AgInLa4S8 (F-43m); HSE; calculated band gap E_g 1.63 eV
CdN2Si (I-42d), +1.2% equibiaxial strain in (001); DFT-LDA; strain energy 2.288 meV atom⁻¹; avg. in-plane stress (+ = tension) 2.628 GPa
Al2As5In5Sb2 (R3m); GGA-PBEsol; formation energy from the elements -0.18 eV/atom
AsCd2Cl (I-42d); PBEsol+D3; electron effective mass 0.08 m₀
Sr2AuAs (Fm-3m); M06; calculated minimum direct band gap 1.553 eV
Ga5P4As (I-4m2); GFN1-xTB (tight binding); V/N 22.8 Å3/atom
Cu2HgSeSiTe3 (Cm); HSE; calculated band gap E_g 0.79 eV
Ag2Li2O4Zr (C2/m); HSE; calculated band gap E_g 2.34 eV
1T-HfS2 (P-3m1); r²SCAN+D3(BJ); V/N 22.2 Å3/atom
GeLiRhTi (F-43m); PET-MAD-S 1.6 (machine-learned potential); G_VRH 50.59 GPa; E_VRH 135.1 GPa; elastic stiffness constant C11 163.6 GPa; elastic stiffness constant C12 122.3 GPa; elastic stiffness constant C44 90.70 GPa; Poisson's ratio (Voigt–Reuss–Hill average) 0.335
Pt3S8 (R-3); SevenNet-0 (machine-learned potential) (remark: doubtful: it relaxed to a cell whose proportions differ from the given one's by over 8%); lowest q = 0 optical phonon frequency ν_opt (minus sign if imaginary) 39.39 cm⁻¹
Se2TeZn3 (Pmm2); r²SCAN; lowest q = 0 optical phonon frequency ν_opt (minus sign if imaginary) 42.30 cm⁻¹
VWSe2Te2 (P3m1); optB86b-vdW; N(E) within ~0.2 eV of E_F 0.221 states/eV per atom; near-E_F spin polarization -51.12 %; maximum spin magnetic moment on a single atom 0.839 μ_B
ordered SnSe0.5S1.5 (R-3m); HSE; calculated density 4.667 g/cm^3; average nearest-neighbor distance 2.592 Å; a-axis length 7.518 Å; unit-cell parameter c 18.00 Å; mean nearest-neighbour (NN) distance of sulfur for a coordination number of 3 2.574 Å; mean nearest-neighbour (NN) distance of selenium for a coordination number of 3 2.688 Å
MgAg2SiS4 (I-42m); r²SCAN+D3(BJ) (remark: without LO-TO splitting); top zone-centre optical mode 513 cm⁻¹
S2Se2TeZn5 (R3m), -1.5% equibiaxial strain in (10-10); HSE; calculated band gap E_g 1.23 eV